[HSE06 on r2SCAN geometries] amorphous InGaZnO4 of low density (4.75 g/cm³), In atom (bonded to 6 O at 2.07 to 2.57 Å), defect-free, quenched sample 7 (remark: such values missed their lab check, which had only other elements; a learned potential made the glass): ¹¹⁵In quadrupolar coupling constant C_Q = 248 MHz